First-principles data

crystal	symmetry	system	method	remark	work function [eV]
Hf4CuZn3	P4/mmm, tetragonal	(110) facet, 11.4 Å film	BEEF-vdW	-	4.4
HfTi3As2P2	P3m1	(11-20) surface, 5.3 Å film	GGA-PBEsol	-	4.3
ScTe	P4/nmm, tetragonal	(110) facet, 11.3 Å film	r²SCAN	-	3.5
Pd2ZnIn2	P4/mbm, tetragonal	(100) facet, 6.9 Å film	r²SCAN	-	4.3
La2YNi2B2N3	I4/mmm, tetragonal	(100) facet, 5.5 Å film	r2SCAN+rVV10	-	2.8
PtSbSe	Pmn21	(010) surface, 20.7 Å film	r²SCAN	-	4.4
D03 Ta3W	-	(110) facet, 4.6 Å film	GGA-PBEsol	-	4.7
RuI3	-	sheet	GGA-PBEsol	-	5.2
Pt2NiCu3	I41/amd	(001) surface, 11.0 Å film	optPBE-vdW	-	5.5
Ti4TaAl5	P4/mmm, tetragonal	(110) facet, 4.0 Å film	r2SCAN+SOC	-	4.0
WMoGe2	P-6m2, hexagonal	(11-20) facet, 9.5 Å film	r2SCAN+SOC	-	4.5
PdSn	P63/mmc, hexagonal	(11-20) facet, 8.1 Å film	EV93	-	3.8
CoSn	P63/mmc, hexagonal	(10-10) facet, 10.0 Å film	LDA	-	4.4
Ta2AgAl3	P63/mmc, hexagonal	(10-10) facet, 13.4 Å film	HSE	-	4.3
TaTiSi2	R-3m, rhombohedral	(11-20) facet, 3.6 Å film	GGA-PBEsol	-	4.4
TiNbSi4	C2/m, monoclinic	(100) facet, 6.8 Å film	GGA-PBEsol	-	4.4
Pd4CuSn	C2/m, monoclinic	(010) facet, 8.6 Å film	HSE	-	4.3
CaSc4Pd5	-	(110) surface slab, about 9 Å thick (on the ordered crystal's own axes)	optB88-vdW	-	3.5
Al2AsSb	Amm2, orthorhombic	(010) facet, 8.1 Å film	N12-SX	-	4.5
YAuAgIn	-	(110) surface slab, about 10 Å thick, with Cd for the outermost Ag	r²SCAN	-	4.0
LaAuCuGa2	P4/nmm, tetragonal	(110) facet, 8.7 Å film	r²SCAN	-	3.9
UMoC2	Pnma	(001) surface, 16.5 Å film	r2SCAN+SOC	-	4.8
HfPdNi	I4mm, tetragonal	(110) facet, 4.6 Å film	r²SCAN	-	4.1
Hf5MoFe4	P4/mmm, tetragonal	(110) facet, 8.8 Å film	HSE	doubtful	4.5
WMoGe2Si2	P4/mmm, tetragonal	(110) facet, 4.6 Å film	r2SCAN+SOC	-	4.4
Ti3In2	R-3m, rhombohedral	(0001) facet, 9.8 Å film	r²SCAN	doubtful	3.3
Mg2Rh2Al	P4/mbm, tetragonal	(100) facet, 6.3 Å film	r²SCAN	-	3.8
MgPdGa	I4mm, tetragonal	(100) facet, 8.1 Å film	r2SCAN+rVV10	-	3.9
TaNbWSi6	Fmm2, orthorhombic	(110) facet, 8.0 Å film	HSE	-	4.8
MgBi2	C2/m	(001) surface, 8.6 Å film	GGA-PBEsol	-	4.2
WIr2Ga	P4/mmm	(110) surface, 6.0 Å film	LDA	-	4.9
MgIrP	P21/c, monoclinic	(010) facet, 10.3 Å film	r²SCAN	-	4.4